Calculated properties

With r²SCAN+SOC, we obtain for Pb2TiRuO6 (P4/mmm) a density of states within about 0.2 eV of the Fermi energy of 0.139 states/eV per atom, a largest local spin magnetic moment μ_spin of 1.396 μ_B and a magnitude of the largest atomic orbital magnetic moment of 0.012 μ_B.